1. Si0.5Ge0.5(100)-(2×1) surface, each dimer atom capped by one Cl, etch step (*Si)SiCl3 + HCl(g) → *SiH + SiCl4(g) (HCl breaking the last Si-Si back bond; once the site has reacted with 2 HCl), 1.22 nm² slab cell: r²SCAN+rVV10 (remark: includes the strain of a crowded layer; one random arrangement of the alloy) Si-Cl distance at the transition state (a bond that the reaction forms) 2.89 Å, Si-H distance at the transition state (a bond that the reaction forms) 2.02 Å, Cl-H distance at the transition state (a bond that the reaction breaks) 1.63 Å, Si-Si distance at the transition state (a bond that the reaction breaks) 3.01 Å, lower bound on the transition state's imaginary frequency 809 cm-1
2. Cl-terminated Si(100)-(2×1), one Cl per dimer atom, etch step (*Si)SiCl3 + HCl(g) → *SiH + SiCl4(g) (HCl breaking the last Si-Si back bond; once the site has reacted with 2 Cl2; Ge in place of one of the site's Si neighbours), 1.18 nm² slab cell: r²SCAN+rVV10 (remark: includes the strain of a crowded layer; other bonds change too; the saddle covers only a later part of the step) Si-Cl distance at the transition state (a bond that the reaction forms) 2.77 Å, Si-H distance at the transition state (a bond that the reaction forms) 1.78 Å, Cl-H distance at the transition state (a bond that the reaction breaks) 1.58 Å, Si-Si distance at the transition state (a bond that the reaction breaks) 5.14 Å, lower bound on the transition state's imaginary frequency 548 cm-1